Computed values

Task: estimate the PET-MAD-S 1.6+D3(BJ) (machine-learned potential) result for monoclinic Cd$_5$ZnSe$_3$STe$_2$ (Cm).
Answer: isotropic shear modulus μ (Hill approximation) 15.40 GPa, Young's modulus (Voigt–Reuss–Hill average) 41.82 GPa, highest zone-center phonon frequency of the computed cell 263.7 cm⁻¹, E$_{mix}$ (ref. Cd$_5$ZnSe$_4$Te$_2$ and Cd$_5$ZnS$_4$Te$_2$, both Cm) 1.218 meV per atom, Poisson's ratio (Voigt–Reuss–Hill average) 0.358 and longitudinal sound velocity v$_l$ (polycrystalline) 3.539 km/s